Calculated properties

| Formula | Space group | Case | Functional | Remark | Result |
|---|---|---|---|---|---|
| AgCu₃As₄S₄ | Pm | -3% biaxial strain parallel to (001) | PW91 | - | density of states N(E) averaged over approximately E_F ± 0.4 eV 0.090 states/eV per atom |
| TiVSiGe | Pmm2 | - | LDA | doubtful: it includes the strain energy of another functional's geometry | ΔE_f -0.35 eV atom⁻¹ |
| CdB₄Ge | Pmmm | - | PET-MAD-S 1.6 (machine-learned potential) | without LO-TO splitting | maximum zone-center phonon frequency (no LO-TO splitting) 744 cm-1 |
| NbMoS₂Se₂ | P6̄m2 | -1.5% biaxial strain parallel to (0001) | rev-vdW-DF2 | - | density of states N(E) averaged over approximately E_F ± 0.2 eV 0.507 states/eV per atom; E_strain 6.791 meV per atom; average in-plane normal stress (+ tensile, − compressive) -3.533 GPa |